Relaxed structures from a DFT study of these cases:
- a bilayer of H-MoSTe (S-Mo-Te from the bottom) on H-MoSTe (Te-Mo-S from the bottom) in AbA BcB stacking; sites lettered from the bottom, anions in capitals
- a bilayer of H-MoSTe (S-Mo-Te from the bottom) on H-MoSTe (Te-Mo-S from the bottom) midway between AbA BcB and AbA CaC stacking; sites lettered from the bottom, anions in capitals
- a bilayer of H-MoSTe (S-Mo-Te from the bottom) on H-MoSTe (Te-Mo-S from the bottom) in AbA AbA stacking; sites lettered from the bottom, anions in capitals
- a bilayer of H-MoSTe (S-Mo-Te from the bottom) on H-MoSTe (Te-Mo-S from the bottom) sliding from AbA BcB to AbA CaC stacking; sites lettered from the bottom, anions in capitals
- a bilayer of H-MoSTe (S-Mo-Te from the bottom) on H-MoSTe (Te-Mo-S from the bottom) with its upper layer shifted 1/6 of the cell's long diagonal from AbA AbA stacking; sites lettered from the bottom, anions in capitals
- a bilayer of H-MoSTe (S-Mo-Te from the bottom) on H-MoSTe (Te-Mo-S from the bottom) with its upper layer shifted 5/12 of the cell's long diagonal from AbA AbA stacking; sites lettered from the bottom, anions in capitals

They can include metastable forms, forms that only their symmetry keeps from distorting, and reference structures, such as a clean host or a free molecule. Many lattices were held, and may come from another functional.

A free-standing sheet (2 Mo, 2 S and 2 Te atoms), relaxed in r2SCAN+rVV10:
6
Lattice="2.9009 -1.6749 0 2.9009 1.6749 0 0 0 24" pbc="T T F"
Te 0 0 6.806
Mo 1.934 0 8.698
S 0 0 10.169
S 0 0 13.831
Mo 1.934 0 15.302
Te 0 0 17.194

A free-standing sheet (2 Mo, 2 S and 2 Te atoms), relaxed in r2SCAN+rVV10 with the layers' lateral shift held:
6
Lattice="2.9009 -1.6749 0 2.9009 1.6749 0 0 0 24" pbc="T T F"
Te 0.004 0 6.949
Mo 1.934 0 8.84
S 5.798 0 10.311
S 0.971 0 13.689
Mo 2.901 0 15.16
Te 0.963 0 17.051

A free-standing sheet (2 Mo, 2 S and 2 Te atoms), relaxed in r2SCAN+rVV10:
6
Lattice="2.9009 -1.6749 0 2.9009 1.6749 0 0 0 24" pbc="T T F"
Te 0 0 7.141
Mo 1.934 0 9.031
S 0 0 10.503
S 1.934 0 13.497
Mo 3.868 0 14.968
Te 1.934 0 16.859

A free-standing sheet (2 Mo, 2 S and 2 Te atoms), relaxed in r2SCAN+rVV10 with the layers' lateral shift held:
6
Lattice="2.9009 -1.6749 0 2.9009 1.6749 0 0 0 24" pbc="T T F"
Te 5.8 0 7.11
Mo 1.934 0 9
S 0.002 0 10.472
S 2.416 0 13.528
Mo 4.352 0 14.999
Te 2.419 0 16.89

A free-standing sheet (2 Mo, 2 S and 2 Te atoms), relaxed in r2SCAN+rVV10 with the layers' lateral shift held:
6
Lattice="2.9009 -1.6749 0 2.9009 1.6749 0 0 0 24" pbc="T T F"
Te 0 0 7.087
Mo 1.934 0 8.978
S 0 0 10.449
S 2.901 0 13.551
Mo 4.835 0 15.022
Te 2.9 0 16.913

A free-standing sheet (2 Mo, 2 S and 2 Te atoms), relaxed in rev-vdW-DF2:
6
Lattice="2.8943 -1.671 0 2.8943 1.671 0 0 0 24" pbc="T T F"
Te 0 0 6.816
Mo 1.93 0 8.725
S 0 0 10.208
S 0 0 13.792
Mo 1.93 0 15.275
Te 0 0 17.184

A free-standing sheet (2 Mo, 2 S and 2 Te atoms), relaxed in rev-vdW-DF2 with the layers' lateral shift held:
6
Lattice="2.8943 -1.671 0 2.8943 1.671 0 0 0 24" pbc="T T F"
Te 0.004 0 6.956
Mo 1.93 0 8.865
S 5.784 0 10.347
S 0.969 0 13.653
Mo 2.894 0 15.135
Te 0.961 0 17.044

A free-standing sheet (2 Mo, 2 S and 2 Te atoms), relaxed in rev-vdW-DF2:
6
Lattice="2.8943 -1.671 0 2.8943 1.671 0 0 0 24" pbc="T T F"
Te 0 0 7.153
Mo 1.93 0 9.06
S 0 0 10.544
S 1.93 0 13.456
Mo 3.859 0 14.939
Te 1.93 0 16.848

A free-standing sheet (2 Mo, 2 S and 2 Te atoms), relaxed in rev-vdW-DF2 with the layers' lateral shift held:
6
Lattice="2.8943 -1.671 0 2.8943 1.671 0 0 0 24" pbc="T T F"
Te 5.786 0 7.123
Mo 1.93 0 9.031
S 0.002 0 10.514
S 2.41 0 13.486
Mo 4.342 0 14.969
Te 2.413 0 16.878

A free-standing sheet (2 Mo, 2 S and 2 Te atoms), relaxed in rev-vdW-DF2 with the layers' lateral shift held:
6
Lattice="2.8943 -1.671 0 2.8943 1.671 0 0 0 24" pbc="T T F"
Te -0.001 0 7.097
Mo 1.93 0 9.006
S 0 0 10.488
S 2.895 0 13.512
Mo 4.824 0 14.994
Te 2.894 0 16.903

A free-standing sheet (2 Mo, 2 S and 2 Te atoms), relaxed in optB86b-vdW:
6
Lattice="2.8914 -1.6693 0 2.8914 1.6693 0 0 0 24" pbc="T T F"
Te 0 0 6.811
Mo 1.928 0 8.721
S 0 0 10.204
S 0 0 13.796
Mo 1.928 0 15.279
Te 0 0 17.189

A free-standing sheet (2 Mo, 2 S and 2 Te atoms), relaxed in optB86b-vdW with the layers' lateral shift held:
6
Lattice="2.8914 -1.6693 0 2.8914 1.6693 0 0 0 24" pbc="T T F"
Te 0.004 0 6.948
Mo 1.928 0 8.857
S 5.779 0 10.34
S 0.968 0 13.66
Mo 2.891 0 15.143
Te 0.96 0 17.052

A free-standing sheet (2 Mo, 2 S and 2 Te atoms), relaxed in optB86b-vdW:
6
Lattice="2.8914 -1.6693 0 2.8914 1.6693 0 0 0 24" pbc="T T F"
Te 0 0 7.143
Mo 1.928 0 9.051
S 0 0 10.535
S 1.928 0 13.465
Mo 3.855 0 14.948
Te 1.928 0 16.858

A free-standing sheet (2 Mo, 2 S and 2 Te atoms), relaxed in optB86b-vdW with the layers' lateral shift held:
6
Lattice="2.8914 -1.6693 0 2.8914 1.6693 0 0 0 24" pbc="T T F"
Te 5.781 0 7.111
Mo 1.928 0 9.02
S 0.002 0 10.504
S 2.408 0 13.496
Mo 4.337 0 14.98
Te 2.411 0 16.889

A free-standing sheet (2 Mo, 2 S and 2 Te atoms), relaxed in optB86b-vdW with the layers' lateral shift held:
6
Lattice="2.8914 -1.6693 0 2.8914 1.6693 0 0 0 24" pbc="T T F"
Te -0.001 0 7.086
Mo 1.928 0 8.996
S 0 0 10.479
S 2.892 0 13.521
Mo 4.819 0 15.004
Te 2.891 0 16.914

A free-standing sheet (2 Mo, 2 S and 2 Te atoms), relaxed in LDA:
6
Lattice="2.8509 -1.646 0 2.8509 1.646 0 0 0 24" pbc="T T F"
Te 0 0 6.85
Mo 1.901 0 8.745
S 0 0 10.212
S 0 0 13.788
Mo 1.901 0 15.255
Te 0 0 17.15

A free-standing sheet (2 Mo, 2 S and 2 Te atoms), relaxed in LDA with the layers' lateral shift held:
6
Lattice="2.8509 -1.646 0 2.8509 1.646 0 0 0 24" pbc="T T F"
Te 0.004 0 7.011
Mo 1.901 0 8.906
S 5.698 0 10.373
S 0.954 0 13.627
Mo 2.851 0 15.094
Te 0.947 0 16.989

A free-standing sheet (2 Mo, 2 S and 2 Te atoms), relaxed in LDA:
6
Lattice="2.8509 -1.646 0 2.8509 1.646 0 0 0 24" pbc="T T F"
Te 0 0 7.249
Mo 1.901 0 9.142
S 0 0 10.611
S 1.901 0 13.389
Mo 3.801 0 14.857
Te 1.901 0 16.752

A free-standing sheet (2 Mo, 2 S and 2 Te atoms), relaxed in LDA with the layers' lateral shift held:
6
Lattice="2.8509 -1.646 0 2.8509 1.646 0 0 0 24" pbc="T T F"
Te 5.699 0 7.213
Mo 1.901 0 9.106
S 0.002 0 10.575
S 2.374 0 13.425
Mo 4.276 0 14.893
Te 2.377 0 16.788

A free-standing sheet (2 Mo, 2 S and 2 Te atoms), relaxed in LDA with the layers' lateral shift held:
6
Lattice="2.8509 -1.646 0 2.8509 1.646 0 0 0 24" pbc="T T F"
Te 5.701 0 7.184
Mo 1.901 0 9.079
S 0.001 0 10.546
S 2.852 0 13.454
Mo 4.752 0 14.921
Te 2.85 0 16.816

A free-standing sheet (2 Mo, 2 S and 2 Te atoms), relaxed in r2SCAN+rVV10 with the layers' lateral shift held:
6
Lattice="2.9009 -1.6749 0 2.9009 1.6749 0 0 0 24" pbc="T T F"
Te 2.901 1.67 7.029
Mo 1.934 0 8.92
S 2.901 -1.67 10.391
S 2.901 0.414 13.609
Mo 4.835 0.419 15.08
Te 2.901 0.423 16.971
